Ge(110), with one H on each top Ge atom, etch step (*Ge)(*GeH)2Ge• + CHF3(g) → (*Ge)(*GeH)2GeF + CHF2(g) (the dangling bond taking F from CHF3), 1.36 nm² cell
functional: rev-vdW-DF2//r2SCAN+rVV10
remark: not checked against measurements
adsorption energy before reaction (negative if bound): -0.17 eV
reaction energy (from the separated reactants to the separated products): 0.66 eV
reaction energy (from the separated reactants to the adsorbed products, before desorption): 0.53 eV
desorption energy of the gaseous product: 0.13 eV